- IGZO in P2/m, substitutional rhenium impurity at the gallium site, Ga and Zn ordered in rows, charge +2, spin 1, about Cs symmetry, nucleus: In with 6 O at 2.13 to 2.25 Å, 3.69 Å from the atom with the most spin, mean of 2 alike: PBEsol on HSE06 geometries (remark: the sign means little, as η is near 1) indium-115 quadrupole coupling constant eQV_zz/h 150 MHz
- bixbyite indium(III) oxide in Ia-3, pair made of a substitutional aluminum impurity at the indium site and a substitutional zinc impurity at the indium site, charge 0, spin 1/2, on the In site with 6 O at a mean 2.18 Å and the In site with 6 O at a mean 2.19 Å, about C1 symmetry, nucleus: In with 6 O at 2.12 to 2.24 Å, 2.24 Å from the atom with the most spin: PBEsol on HSE06 geometries (remark: a lower, rearranged state exists) indium-115 quadrupole coupling constant eQV_zz/h -141 MHz, spin density integrated over the atom's Voronoi cell -0.006 electrons
- gallium(III) nitride, pair made of a substitutional cadmium impurity at the gallium site and a substitutional indium impurity at the gallium site, charge +1, spin 1, about C1 symmetry, nucleus: In with 4 N at 2.10 to 2.12 Å, part of the defect, 5.15 Å from the atom with the most spin: r2SCAN on HSE06 geometries indium-115 quadrupole coupling constant eQV_zz/h 74.6 MHz, spin density integrated over the atom's Voronoi cell 0.000 electrons
- monoclinic hafnia in P2₁/c, pair made of a substitutional indium impurity at the hafnium site and interstitial copper, charge -1, spin 1/2, about C1 symmetry, nucleus: In with 7 O at 2.16 to 2.34 Å and 1 Cu at 2.58 Å, part of the defect, 2.58 Å from the atom with the most spin: r2SCAN on HSE06 geometries (remark: this charge is never the stable one) indium-115 quadrupole coupling constant eQV_zz/h -79.2 MHz, spin density integrated over the atom's Voronoi cell 0.001 electrons